Simulation summary

According to r2SCAN+rVV10, MgNaSb in #129 has a calculated VBM–CBM gap of 1.46 eV.